{"compound": "Sc diffusion along the Rh(111)/Al-terminated α-Al2O3(0001) coincidence interface", "system": "matched at 3:1 surface cells, rotated by 30°, Al2O3 strained by -2.2% and -2.2%", "method": "r2SCAN", "remark": "this method missed its lab check; an idealized interface; the cell's two interfaces act on each other across the thin layer", "migration barrier of the pair of substitutional Sc and a vacancy on Rh sites (along [-101]) [eV]": 1.99, "migration barrier of the pair of substitutional Sc and a vacancy on Rh sites (along [1-21]) [eV]": 1.99}